Computed values

We ran DFT (r2SCAN) on BiPSc₂Y₂ (I4mm) and found that its field gradient Vzz (Sc) is -2.57 ×10²¹ V/m², its field gradient's asymmetry (Sc) is 0.01, its quadrupole coupling size (Sc) is 13.7 MHz, its highest NQR line (Sc) is 2.93 MHz, its field gradient Vzz (Bi) is 11.4 ×10²¹ V/m² and its field gradient's asymmetry (Bi) is 0.00. When CaMg₂Sn₃ (Cmmm) is calculated with DFT (r2SCAN), the mean Bader basin volume (Ca) is 14.3 Å³, the mean Bader basin volume (Mg) is 8.7 Å³ and the mean Bader basin volume (Sn) is 38.8 Å³. We ran DFT (r2SCAN) on AlGa₃Ni₃Pd (R3) and found that its electrons per atom (filled shells, Ga 4p) is 2.3, its band centre from the Fermi level (filled shells, Ga 4p) is -4.13 eV, its electrons per atom (filled shells, Al 3p) is 2.2 and its band centre from the Fermi level (filled shells, Al 3p) is -4.10 eV. When FrTcO4 (I41/amd) is calculated with r2SCAN shifted to the HSE06 gap, the onset of direct absorption at 1 per μm is 5.10 eV, the calculated onset above band gap is 0.08 eV, the onset of direct absorption at 10 per μm is 5.17 eV, the direct absorption at 589 nm is 0.00 per μm and the efficiency of an ideal solar cell 0.5 μm thick by direct absorption is 0.0 %. We ran r2SCAN+U on CrFeMgO₄ (P4₁22) and found that its other spins edge below the valence band top is 0.55 eV and its other spins edge above the conduction band bottom is 1.99 eV. When InNScY₂ (P4/mmm) is calculated with DFT (r2SCAN), the permittivity at 633 nm (ε1) is 7.7 and the permittivity at 633 nm (ε2) is 28. When Ca₂Ga₃Pd₂ (C2/m) is calculated with DFT (r2SCAN), the elastic constant (C44) is 60.9 GPa, the elastic constant (C55) is 35.8 GPa, the elastic constant (C66) is 23.9 GPa, the elastic constant (C15) is -1.6 GPa, the elastic constant (C25) is -1.8 GPa and the elastic constant (C35) is 30.1 GPa. We ran DFT (r2SCAN) on CaLa₂Sn₉ (P4/mmm) and found that its colour CIELAB (L*) is 89, its colour CIELAB (a*) is 1, its colour CIELAB (b*) is 4 and its colour CIELAB (C*) is 4. When Ba₃C₂N₄ (Immm) is calculated with DFT (r2SCAN), the interband ε2 (3 eV) is 1.5 and the interband ε2 (5 eV) is 1.8. We ran DFT (r2SCAN) on NbTa₃W₂ (P4/mmm) and found that its unscreened plasma energy of free electrons is 6.94 eV, its least unscreened plasma energy over polarisations is 5.39 eV, its lowest plasmon is 23.33 eV, its plasmonic quality −ε1/ε2 at 633 nm is 0.19, its sunlight absorbed by an opaque piece is 35 % and its daylight through a 10 nm film is 27 %. We ran DFT (r2SCAN) on AsBe₂Cs₂P (Cm) and found that its r2SCAN gap without the coupling is 1.91 eV. When LaZrGa3 (Cmcm) is calculated with DFT (r2SCAN), the resistivity times mean free path along worst axis is 85.1 ×10⁻¹⁶ Ω m².